Simulation summary

Crystal  Space group  Method  Remark  Mixing energy relative to HfTiPd2Ge4 and HfZrPd2Ge4 in the P4mm structure [meV per atom]
Ge8Hf2Pd4TiZr  I4mm  vdW-DF  doubtful: it includes the strain energy of another functional's geometry  3.766